[CCSD(T)//PBE0-D3(BJ)] gas-phase reaction Mo(MeCp)(CO)2(NO) → Mo(CO)2(NO) + MeCp (remark: not checked against measurements; a large T1 diagnostic; the program warned about an electronic state): DH_298 (bond dissociation enthalpy) = 536.1 kJ mol⁻¹
[CCSD(T)//PBE0-D3(BJ)] gas-phase reaction BF3(CO) → BF3 + CO (remark: a ligand is only loosely held): DH_298 (bond dissociation enthalpy) = 6.8 kJ mol⁻¹
[ωB97M-V//PBE0-D3(BJ)] gas-phase reaction BiMe2(NCO) → BiMe2 + NCO (remark: not checked against measurements): DH_298 (bond dissociation enthalpy) = 307.5 kJ mol⁻¹, ΔG_rxn at 298 K and 1 bar = 261 kJ mol⁻¹, ΔG_rxn at 500 K and 1 bar = 229 kJ mol⁻¹, ΔG_rxn at 700 K and 1 bar = 196 kJ mol⁻¹
[r2SCAN-D4//PBE0-D3(BJ)] the gas-phase reaction ZnH(tBu) → ZnH + tBu (remark: the same calculation in ωB97M-V missed its lab check): DH_298 (bond dissociation enthalpy) = 221.9 kJ mol⁻¹